DFT results

Crystal & Symmetry & Case & Method & Remark & Result \\
\hline
ZrHfSe2Te2 & Cm, no. 8 & (100) in-plane biaxial strain of +1.5% & optPBE-vdW & - & electronic DOS in a window of about ±0.2 eV centered on the Fermi energy 0.137 states/eV per atom; ΔE vs. the undeformed cell 3.358 meV per atom; direction-averaged in-plane stress σip (positive for tension) 1.287 GPa \\
Au2VNb & P4/mmm, no. 123 & - & optPBE-vdW & - & electronic DOS in a window of about ±0.2 eV centered on the Fermi energy 1.214 states/eV per atom; average band velocity magnitude at EF 3.319 10⁵ m/s; G_VRH 52.62 GPa; modulus of elasticity (Hill average) 143.1 GPa; elastic modulus C11 202.8 GPa; elastic modulus C12 131.1 GPa \\
SnPd2Ba & R-3m, no. 166 & using the BaRh2Sn cell parameters & r2SCAN & - & electronic DOS in a window of about ±0.2 eV centered on the Fermi energy 0.574 states/eV per atom; average band velocity magnitude at EF 6.204 10⁵ m/s \\
Pt3SSe2Te3 & P3m1, no. 156 & +2% axial strain in the [1-100] direction & r2SCAN+rVV10 & doubtful & electronic DOS in a window of about ±0.2 eV centered on the Fermi energy 0.297 states/eV per atom \\
Nb4InSiC2 & P-6m2 & - & WC & - & electronic DOS in a window of about ±0.2 eV centered on the Fermi energy 0.452 states/eV per atom \\
Zr2SiAsTe2 & P-4m2, no. 115 & using the Zr2GeAsTe2 cell parameters & r2SCAN+D3(BJ) & - & electronic DOS in a window of about ±0.2 eV centered on the Fermi energy 0.279 states/eV per atom \\
diyttrium carbide electride & - & - & r2SCAN+SOC & - & electronic DOS in a window of about ±0.2 eV centered on the Fermi energy 0.773 states/eV per atom; average band velocity magnitude at EF 2.287 10⁵ m/s \\
ZnFr2F5 & P4/mmm, no. 123 & +1% axial strain in the [110] direction & HSE06 & doubtful: the average over energy may be far from the value at the Fermi level itself, and can even change the other way & electronic DOS in a window of about ±0.2 eV centered on the Fermi energy 0.705 states/eV per atom \\
La3Te2S & P-3m1, no. 164 & P = 6 GPa & HSE06 & - & electronic DOS in a window of about ±0.2 eV centered on the Fermi energy 0.481 states/eV per atom \\
Ru3Mo & I4/mmm, no. 139 & - & LDA & - & electronic DOS in a window of about ±0.2 eV centered on the Fermi energy 0.911 states/eV per atom; average band velocity magnitude at EF 4.955 10⁵ m/s \\
Ir2BaB2 & Fddd, no. 70 & - & LDA & - & electronic DOS in a window of about ±0.2 eV centered on the Fermi energy 0.220 states/eV per atom \\
Pt2NbMg & P4/mmm, no. 123 & - & r2SCAN & - & electronic DOS in a window of about ±0.2 eV centered on the Fermi energy 0.359 states/eV per atom \\
Hf2Pd3Ag & P4mm & +1% uniaxial strain along [001] & r2SCAN & - & electronic DOS in a window of about ±0.2 eV centered on the Fermi energy 0.341 states/eV per atom; ΔE vs. the undeformed cell 1.041 meV per atom; uniaxial normal stress (compression negative) 1.779 GPa \\
CuPd2Zn & Fm-3m, no. 225 & (110) in-plane biaxial strain of -0.8% & HSE06 & - & electronic DOS in a window of about ±0.2 eV centered on the Fermi energy 0.121 states/eV per atom; ΔE vs. the undeformed cell 1.477 meV per atom; direction-averaged in-plane stress σip (positive for tension) -2.234 GPa \\
Ta6C3N & R3, no. 146 & - & PBEsol & - & electronic DOS in a window of about ±0.2 eV centered on the Fermi energy 0.465 states/eV per atom; G_VRH 140.7 GPa; modulus of elasticity (Hill average) 365.7 GPa; elastic modulus C11 501.6 GPa; elastic modulus C12 179.4 GPa; elastic modulus C13 227.0 GPa \\
AlNi2Pt & I-4m2, no. 119 & - & rMS-RPBEl & - & electronic DOS in a window of about ±0.2 eV centered on the Fermi energy 0.951 states/eV per atom; average band velocity magnitude at EF 2.615 10⁵ m/s; spin polarisation near the Fermi level -66.06 %; largest single-site spin moment (m_max) 0.555 Bohr magnetons \\